Computed values

formula & case & functional & quadrupole coupling eQVzz/h of ⁶⁹Ga [MHz] & net spin on the atom (in its Voronoi cell) [electrons] \\
\hline
wurtzite gallium(III) nitride & platinum replacing gallium, charge -1, spin 1, about C3v symmetry, nucleus: Ga with 4 N at 1.91 to 1.97 Å, 3.18 Å from the atom with the most spin, mean of 6 alike & r²SCAN on HSE06 geometries & -12.1 & 0.008 \\